Task: estimate the HSE06+rVV10 on r²SCAN+rVV10 geometries result for lone zirconium atom on a free-standing one-layer 1T-HfS2 membrane with two S vacancies, one in each face and as near each other as possible (remark: not checked against measurements; a trap on the path costs more to leave).
Answer: barrier to pass through the sheet from where it lands 2.15 eV

Q: What does RPBE on r²SCAN+rVV10 geometries give for Li adatom on free-standing 1H-WSe2 monolayer with a WSe_6 vacancy, one W removed with all six nearest Se (remark: not checked against measurements; the empty opening is metastable; leaving the opening costs more)?
A: The barrier to pass through the sheet from where it lands is 0.10 eV.

Q: What does RPBE on r²SCAN+rVV10 geometries give for one W atom on free-standing pristine monolayer 1H-MoS2, at 4% biaxial tension (remark: not checked against measurements)?
A: The barrier to pass through the sheet from where it lands is 1.64 eV.

Q: What does rev-vdW-DF2 on r²SCAN+rVV10 geometries give for single-atom Mo on a free-standing graphene monolayer with a C divacancy (remark: not checked against measurements; leaving the opening costs more)?
A: The barrier to pass through the sheet from where it lands is 1.73 eV.